First-principles data

AgSc2In (P4/mmm, No. 123); DFT-LDA (remark: doubtful: it includes the strain energy of another functional's geometry); formation energy from the elements -0.41 eV per atom
Cs2SeCl4Br2 (I4/mmm, No. 139); HSE; formation energy from the elements -1.15 eV per atom